## berthierite (FeSb2S4) (space group Pnma)
DFT (PBE) results
total magnetic moment per atom: 0.0 μB/atom

## cubic FeGe
r²SCAN+rVV10 results
cohesive energy per atom: 4.41 eV atom⁻¹

## B2 NiAl (space group Pm-3m)
DFT (PBE) results
bulk modulus K: 161 GPa
experiment: bulk modulus = 166 GPa

## Fe3Al2Si3O12 (space group Ia-3d)
DFT (PBEsol) results
C33: 278 GPa
C44: 66.5 GPa
C66: 66.5 GPa
experiment: C44 = 94.4 GPa (almandine garnet, single crystal, 293 K, natural garnet)

## spinel HgCr2S4
DFT (PBEsol) results
volume per atom: 19 Å^3/atom

## lacunar spinel GaMo4S8 (space group F-43m)
r²SCAN-L results
spin magnetic moment μS on the molybdenum atom: 0.17 μ_B

## ilmenite NiTiO3 (space group R-3)
DFT (PBE) results
remark: of the electrons alone, at long wavelengths
refractive index n: 2.88
refractive index anisotropy (Δn): 0.137

## alpha-BeH2 (space group Ibam)
HSE06 hybrid DFT results
modulus of elasticity in shear (isotropic): 25.9 GPa
orientation-averaged Young's modulus: 57.7 GPa
Poisson coefficient ν in the isotropic approximation: 0.116
C11: 46.0 GPa
C12: 0.3 GPa
C13: 1.9 GPa